Calculated properties

We ran DFT (PBE) on TiSi2O6 (C222, no. 21) (C222 atomic arrangement with 33% mixed pairs) (remark: doubtful: it includes the strain energy of another functional's geometry) and found that its energy relative to the C222 ordering with 67% unlike pairs is 14.38 meV per atom.
We ran PBE+D3(BJ) on MoReS2Se2 (P-6m2) and found that its heat of formation is -0.53 eV per atom.
When a 2D sheet of P (in-plane strain: +1.6%, biaxial) is calculated with revPBE, the softest optical mode frequency at q = 0 (negative if unstable) is 150.5 cm⁻¹.
As measured, BaO (phase not stated) at ambient pressure has an electron mass of 0.86 m_e (500 to 700 K, polaron, Hall mobility). When NaCl-type BaO (at 1 gigapascals) is calculated with DFT (r2SCAN), the conduction-band effective mass is 0.47 m0.
We ran TPSS on NaScN2I2 (P4/mbm, no. 127) (remark: doubtful: it includes the strain energy of another functional's geometry) and found that its heat of formation is -0.83 eV per atom.
We ran DFT (PBEsol) on ordered Hf0.25Ti0.75O2 (Cm, no. 8) and found that its atomic volume is 12.5 A^3/atom.
We ran DFT (r2SCAN) on ScGe2NbO6 (Amm2) and found that its direction-averaged hole mass m_h (harmonic mean) is 0.893 m0.
When CuMnO2 (P-1) (+1.2% biaxial strain in the (100) plane) is calculated with vdW-DF-cx, the conduction-band effective mass is 0.91 m0.
When ordered Zr0.5Ti0.5GeSi (C2, no. 5) (biaxially strained by +1% in the (001) plane) is calculated with DFT (r2SCAN), the length of lattice vector a is 5.104 Å, the unit-cell parameter b is 8.752 Å, the unit-cell edge length c is 5.100 Å, the ρ is 5.726 g cm⁻³, the mean distance to the closest neighbouring atom is 2.640 Å and the minimum distance from Si to its nearest neighbors is 2.625 Å.
When a 2D sheet of Hf2TiS3Se3 (in-plane strain: +2%, biaxial) is calculated with PET-OMat-S+D3(BJ) (machine-learned potential), the softest optical mode frequency at q = 0 (negative if unstable) is 52.83 cm⁻¹.
We ran mBJ on SrMgNi4O8 (I-4m2, no. 119) (ferromagnetic) and found that its calculated band gap is 1.83 eV.
When RuCoAg2 (Fm-3m, no. 225) is calculated with SevenNet-l3i5 (machine-learned potential), the C11 is 117.4 GPa, the C12 is 175.2 GPa and the C44 is 102.1 GPa.
We ran DFT (PBE) on MoCoP (Pnma, no. 62) and found that its heat of formation is -0.63 eV per atom.
We ran MACE-MPA-0 (machine-learned potential) on ordered VMoGe1.5Si2.5 (Amm2, no. 38) (remark: without LO-TO splitting) and found that its highest phonon wavenumber at q = 0 (without LO–TO splitting) is 387 cm⁻¹.
We ran MACE-MPA-0+D3(BJ) (machine-learned potential) on PbZnSeTe (R3m, no. 160) and found that its heat of formation is -0.31 eV per atom.
When AlW2 (Fmmm, no. 69) is calculated with DFT (PBEsol), the density of electronic states g(E) within roughly 0.2 eV on either side of the Fermi level is 0.537 states/eV per atom, the average band velocity magnitude at E_F is 5.601 10⁵ m/s, the G_H is 108.4 GPa, the polycrystalline Young's modulus (Hill) is 281.6 GPa, the polycrystalline Poisson's ratio ν (Hill average) is 0.299 and the aggregate compressional wave velocity V_P is 5.152 km/s.